Crystal	Symmetry	Method	Result	lab value
alpha-calcium nitride	-	r2SCAN+rVV10	mass per unit volume 2.68 g/cm3; decomposition energy ΔEd (compound minus competing phases) -67 meV per atom; cohesive energy 4.25 eV per atom	density 2.63 g/cm³ (cubic, X-ray)
Zr₂Se₃	R3̄, #148	r2SCAN	mass per unit volume 5.87 g/cm3; decomposition energy ΔEd (compound minus competing phases) 22 meV per atom; cohesive energy 5.36 eV per atom; DOS at EF 0.41 per eV per atom	-
Fe₂Al₁₃	P1̄, #2	r2SCAN	mass per unit volume 3.44 g/cm3; decomposition energy ΔEd (compound minus competing phases) 80 meV per atom; cohesive energy 3.78 eV per atom; DOS at EF 0.37 per eV per atom	-
Zn₃WN₄	Pmn2₁, #31	r2SCAN	mass per unit volume 7.43 g/cm3; decomposition energy ΔEd (compound minus competing phases) -188 meV per atom; cohesive energy 4.36 eV per atom	-